Computed values

At the r2SCAN+rVV10 level, PdTa2O7 (space group P21212) shows a formation energy per atom of -2.32 eV/atom.

According to r2SCAN meta-GGA, CrHf₃N₅ (space group C2/m) has a formation energy per atom of -1.61 eV/atom.

According to r2SCAN meta-GGA, Li2CdGe (space group P-3m1) has a formation energy per atom of -0.33 eV/atom.

At the r2SCAN meta-GGA level, Mn2Ni2SiSb (space group I-42d) shows a formation energy per atom of -0.32 eV/atom.